First-principles data

At the DFT-PBE level, C1 N1 Ti4 [I-4m2] (under uniaxial strain of +2% in the [100] direction, other dimensions fixed) shows an average DOS within approximately ±0.2 eV of the Fermi level of 0.551 states/eV per atom.
At the DFT (LDA) level, C1 Si7 [P-43m] shows an average DOS within approximately ±0.2 eV of the Fermi level of 0.047 states/eV per atom, a shear modulus (VRH average) of 77.05 GPa, a Young's modulus (Voigt–Reuss–Hill average) of 188.8 GPa, an elastic modulus C11 of 192.5 GPa, an elastic modulus C12 of 75.28 GPa and an elastic modulus C44 of 92.52 GPa.
At the DFT-PBE level, HfOs [Pm-3m] shows an average DOS within approximately ±0.2 eV of the Fermi level of 0.140 states/eV per atom.
According to LAK, CoNiAu2Sn4 [P2/m] (+3% biaxial strain in the (100) plane, other dimensions held) has an average DOS within approximately ±0.2 eV of the Fermi level of 0.470 states/eV per atom.